Computed values

Crystal & Symmetry & Case & Functional & Remark & Result \\
\hline
Ti2TaNi2PdGe3 & Amm2 & +1.5% biaxial strain in the (001) plane & SevenNet-l3i5 (machine-learned potential) & - & volume per atom 14.9 Å3/atom \\
Pb2TiVS6 & Pmm2 & +1.6% biaxial strain in the (001) plane & DFT (LDA) & - & density of states at the Fermi energy 0.340 states/eV per atom; spin polarization around the Fermi energy 74.22 %; largest local spin magnetic moment μ_spin 0.698 μ_B; elastic strain energy 1.935 meV/atom; mean in-plane stress σ∥ (positive = tensile) 1.028 GPa \\
AuSbO2 & R-3m, rhombohedral & - & hybrid DFT (HSE06) & - & calculated Eg (direct) 2.508 eV \\
Cd3HgSe2Te2 & Pmm2, orthorhombic & biaxially strained by -3% in the (001) plane & MACE-MPA-0 (machine-learned potential) & - & volume per atom 32.9 Å3/atom \\
Li2TiMoO6 & R3, rhombohedral & - & DFT (PBE) & doubtful & electron effective mass m* 2.48 mₑ \\
SnHfO4 & P-421m, tetragonal & - & DFT (r2SCAN) & - & unit cell dimension a 4.792 Å; c-axis lattice parameter 6.427 Å; crystallographic density Dx 8.126 g cm⁻³; mean nearest-neighbor separation 2.065 Å; minimum first-shell distance around O 2.060 Å; largest O–ligand distance in the first coordination shell 2.085 Å \\
ZnPbCl6 & - & 2D sheet & DFT (PBEsol) & - & E_vac − E_VBM 7.92 eV \\
ScPb2TaO6 & Amm2, orthorhombic & - & DFT (r2SCAN) & - & calculated Eg (direct) 3.321 eV \\